Computed values

## Ba4AgInSe6 (space group P21/c)
r2SCAN+rVV10 results
heat of formation: -1.80 eV atom⁻¹

## Zn3InGa2 (space group C2/m)
DFT (r2SCAN) results
bare plasma frequency ωpl: 7.26 eV
RMS Fermi velocity: 10.8 ×10⁵ m/s
ρ0λ product: 10.5 ×10⁻¹⁶ Ω m²
lowest plasma frequency ωp: 6.31 eV
ωp,max: 7.75 eV
ρλ along the most favorable axis: 9.38 ×10⁻¹⁶ Ω m²

## CaIrSn2 (space group Cmcm)
DFT (r2SCAN) results
average volume per atom: 22.2 Å³ per atom

## Fr3KPo2 (space group P-4m2)
r2SCAN shifted to the HSE06 gap + SOC results
refractive index perpendicular to the c axis at 589 nm: 2.38
index of refraction for c-polarized light (589 nm): 2.39

## ScIrGa (space group P-62m), Mössbauer signal from 193Ir nuclei
DFT (r2SCAN) results
site-averaged isomer shift δIS (rel. to Ir metal): 1.46 mm/s

## EuPdZn (space group Pnma)
DFT (r2SCAN) results
fractional change in magnetic moment per fractional change in volume: 0.00
K: 68.1 GPa

## ZnAl (space group R-3m)
DFT (r2SCAN) results
energy width ΔE of the hyperbolic window: 0.00 eV
mean ε2 over 800–2500 nm (interband only, no Drude term): 32

## Cs2AgSbCl6 double perovskite (space group Fm-3m)
r2SCAN+rVV10 results
ratio of bulk modulus to shear modulus: 2.59
P-wave velocity VP: 3.53 km/s
transverse speed of sound: 1.78 km/s
vm: 2.00 km/s
θ_Debye: 191 K
minimum lattice thermal conductivity κ_min: 0.41 W/(m K)

## In4Sb3P (space group Pmm2)
r2SCAN+rVV10 results
average Bader volume of In: 25.9 Å3
average Bader volume of Sb: 40.6 Å3
average Bader volume of P: 31.6 Å3

## KPrP4O12 (space group C2/c)
DFT (r2SCAN) results
remark: 4f levels left out
band gap pressure coefficient: 133 meV/GPa
computed band gap volume deformation potential: -3.86 eV
computed volume deformation potential of the minimum direct band gap: -3.86 eV
K: 28.9 GPa

## La4MgCo (space group F-43m)
DFT (r2SCAN) results
elastic tensor component C11: 48.7 GPa
elastic tensor component C12: 35.5 GPa
elastic tensor component C44: 16.4 GPa

## Sc2Ag4In3 (space group P-3m1)
DFT (r2SCAN) results
average volume per atom: 19.9 Å³ per atom

## C8H12CdN6O4S2 (space group P21/c)
r2SCAN+rVV10 shifted to the HSE06 gap results
threshold energy for direct absorption of 1 per micrometer: 4.19 eV
computed energy difference ΔE (absorption onset minus band gap): 0.17 eV
threshold energy for direct absorption of 10 per micrometer: 4.30 eV
direct-transition absorption coefficient α(589 nm): 0.00 per μm
ideal solar cell efficiency for a 0.5 μm thick absorber with direct absorption only: 0.0 %

## Ba7CuAu4 (space group Cm)
DFT (r2SCAN) results
distance between the nearest barium and copper atoms: 3.23 Å
distance between the nearest barium and gold atoms: 3.26 Å

## La6PSe5 (space group C2/m)
r2SCAN+rVV10 results
heat of formation: -2.24 eV atom⁻¹

## Ba3CaTi2O8 (space group P-3m1)
DFT (r2SCAN) results
E(VB) − E(VB−1): 0.00 eV